Simulation summary

NpO2Cl2 [Pnma] by r2SCAN+U -> per-atom electron population of the occupied Cl(3p) states 5.3, barycentre of the filled part of the Cl 3p band referenced to the valence band edge Ev -1.17 eV